DFT results

Within harmonic transition-state theory on r2SCAN+rVV10//rev-vdW-DF2, Al(acac)(CH3)2(ads) → Al(acac)(CH3)(ads) + CH3(ads) on Rh(100) (acac: acetylacetonate) (remark: the same calculation in rev-vdW-DF2 missed its lab check on barriers) is found to have a log10 k_fwd (s⁻¹) at 200 °C of 12.6, a log10 k_fwd (s⁻¹) at 300 °C of 12.5, a log10 k_fwd (s⁻¹) at 400 °C of 12.5, a common logarithm of the rate constant of the back reaction in s⁻¹ per site, at 300 °C and unit coverages of 5.8 and a log₁₀ of the surface reaction probability per collision from the gas phase at 300 °C of 0.0.